Q: What does rev-vdW-DF2 give for AlH3Cl* dissociation to AlH2Cl* + H* at the (110) surface of molybdenum (remark: this method missed its lab check; a bond is so stretched that an adsorbate may be little more than its pieces; the path may not begin at the reactant's pose; no saddle was found on the path)?
A: The energy of the proposed path's top above the adsorbed reactant is 0.04 eV.